Simulation summary

r2SCAN run on monoclinic Mg2HfTiN4 (P2/m, monoclinic), uniaxially strained by +0.5% along [001] finished: atomic volume = 10.5 Å³/atom
HSE06 run on Bi2N (I41/amd) finished: DOS near EF (about ±0.2 eV) = 0.311 states/eV per atom